brannerite-type zinc metavanadate
functional: r2SCAN
minimum first-shell distance around V: 1.671 Å
first-shell V bond distance (max.): 1.844 Å